DFT results

Within rev-vdW-DF2, the SnS2/Ga2Se3 heterobilayer with polar α-In2Se3-type Ga2Se3 (cells: 1×1 on 1×1, polar layer: strained to match, dipole toward SnS2, fourfold side at the interface) (remark: not checked against measurements; rough, as the gap is nearly or fully closed) is found to have a ΔV (vacuum above minus vacuum below) of 0.408 V.
Within r2SCAN ΔSCF on r2SCAN+rVV10 geometries, a Zr atom (in C6H18N3Zr; bonded to 3 N, and to 2 O of the surface) of the adsorbed product of the step O-Zr(NEtMe)3* + NH3 → O-Zr(NH2)(NEtMe)2* + HNEtMe (earlier: Zr(NEtMe)4 binds at O-H and loses NEtMe as HNEtMe) on α-cristobalite SiO2(101) slab with single (Q3) silanols at a coverage of 4.9 nm⁻² (θ = 0.61 nm⁻²) (remark: not checked against measurements; the product may have lower forms; less sure for a transition metal in a compound) is found to have a core-level Zr 3d5/2 binding-energy shift (relative to Zr bonded to 4 N in gaseous Zr(NEtMe)4) of 1.04 eV, an initial-state part of the Zr 3d5/2 shift (relative to Zr bonded to 4 N in gaseous Zr(NEtMe)4) of 1.29 eV and a final-state (screening) part of the Zr 3d5/2 shift (relative to Zr bonded to 4 N in gaseous Zr(NEtMe)4) of -0.25 eV.